Computed values

According to HSE06, a pair made of Ti incorporated on the Hf sublattice and In incorporated on the Hf sublattice in monoclinic hafnium dioxide (charge 0, spin 1/2, about C1 symmetry, nucleus: Hf with 7 O at 2.04 to 2.21 Å, 2.21 Å from the atom with the most spin) (remark: a lower, rearranged state exists) has a Voronoi atomic spin population ρ of -0.010 electrons, a p-orbital spin population in the atom's PAW sphere of -0.001 electrons and an atomic d spin population ρ_d (PAW sphere) of -0.011 electrons.

According to DD-PBE0 on HSE06 geometries, Rh incorporated on the Si sublattice in 4H-carborundum (4H polytype, charge 0, spin 1/2, on the hexagonal site of Si, about Cs symmetry, nucleus: Si with 4 C at 1.87 to 1.89 Å, 3.12 Å from the atom with the most spin, mean of 2 alike) has a Voronoi atomic spin population ρ of 0.023 electrons.